DFT results

Task: estimate the PET-MAD-S 1.6 (machine-learned potential) result for ordered In0.25Al0.75As (space group I4/mmm, No. 139).
Answer: average volume per atom 20 Å³/atom